Q: What does r2SCAN meta-GGA give for Ag3Cu (space group #139)?
A: The wavenumber of the lowest-lying optical phonon at the Brillouin zone centre (negative if imaginary) is 102.3 cm-1.

Task: estimate the r2SCAN meta-GGA result for Be2SbN3 (space group #36) (10 GPa).
Answer: wavenumber of the lowest-lying optical phonon at the Brillouin zone centre (negative if imaginary) 145.7 cm-1, average electronic part of the relative permittivity 5.675 and static refractive index n(0) averaged over directions 2.382

Q: What does DFT (PBEsol) give for β-cristobalite SiO2 (space group I-42d) (+2.4% shear strain between [110] and [001])?
A: The wavenumber of the lowest-lying optical phonon at the Brillouin zone centre (negative if imaginary) is 124.1 cm-1 and the lattice thermal conductivity at room temperature, averaged over x, y and z is 8.390 W m⁻¹ K⁻¹.
As measured, unstrained SiO2 (amorphous, vitreous silica) has a thermal conductivity of 1.38 W/(m K) (298 K).

Q: What does r2SCAN meta-GGA give for Ba3MgO4 (space group #65)?
A: The wavenumber of the lowest-lying optical phonon at the Brillouin zone centre (negative if imaginary) is -197.1 cm-1, the average electronic part of the relative permittivity is 3.903 and the static refractive index n(0) averaged over directions is 1.976.

Q: What does DFT-LDA give for Nb3CrC4 (space group #221)?
A: The wavenumber of the lowest-lying optical phonon at the Brillouin zone centre (negative if imaginary) is 175.9 cm-1.

Q: What does DFT (PBEsol) give for LiHSe (space group Cc) (+1.6% uniaxial strain along [001], other dimensions held)?
A: The wavenumber of the lowest-lying optical phonon at the Brillouin zone centre (negative if imaginary) is 73.28 cm-1.

Q: What does SevenNet-l3i5 (machine-learned potential) give for Y2In (space group P63/mmc)?
A: The wavenumber of the lowest-lying optical phonon at the Brillouin zone centre (negative if imaginary) is 34.03 cm-1.

Q: What does PET-OMat-S (machine-learned potential) give for ordered CuAlTe1.5S0.5 (space group #5) (cell parameters taken from Cu2Ga2Te3S)?
A: The wavenumber of the lowest-lying optical phonon at the Brillouin zone centre (negative if imaginary) is 56.64 cm-1.

Task: estimate the DFT (PBEsol) result for W2Ru (space group #65).
Answer: wavenumber of the lowest-lying optical phonon at the Brillouin zone centre (negative if imaginary) -50.52 cm-1

Q: What does SevenNet-l3i5 (machine-learned potential) give for MgSc3O (space group #221) (strained +4.5% in shear between [110] and [001])?
A: The wavenumber of the lowest-lying optical phonon at the Brillouin zone centre (negative if imaginary) is 45.03 cm-1.

Q: What does MACE-MPA-0 (machine-learned potential) give for ordered Hg0.25Zn0.75S0.25Te0.75 (space group #156) (ε_biax = +2.4% in the (10-10) plane)?
A: The wavenumber of the lowest-lying optical phonon at the Brillouin zone centre (negative if imaginary) is 25.93 cm-1.

Task: estimate the r2SCAN meta-GGA result for Na2CuTaS4 (space group I-42m).
Answer: wavenumber of the lowest-lying optical phonon at the Brillouin zone centre (negative if imaginary) 67.83 cm-1